* orthorhombic HfIn2N3 in Immm: DFT-PBEsol (remark: doubtful: the cell and its end members may not have kept one structure) mixing energy relative to HfN and InN in the Fm-3m structure 188.9 meV per atom